DFT results

ZnPdF4 in I41md / a study of an altermagnet's splitting in HSE06 (with r²SCAN's k-mesh correction) / mean AM spin splitting at the HSE06 level 0.054 eV
Li$_{2}$NiN in P6/mmm / r2SCAN / volumetric mass density 3.36 g/cc / cohesive energy 3.53 eV per atom / N(E$_{F}$) 0.31 per eV per atom